{"compound": "gaseous GaCl2(OSiMe3)", "system": "name: dichloro(trimethylsiloxo)gallium", "method": "ωB97X-D3(BJ)", "shortest Ga-Cl distance (center to ligand) [Å]": 2.110, "longest Ga-Cl distance (center to ligand) [Å]": 2.121, "Ga-O distance [Å]": 1.746, "Cl-Ga-Cl angle [degrees]": 119, "smallest Cl-Ga-O angle [degrees]": 120, "largest Cl-Ga-O angle [degrees]": 121}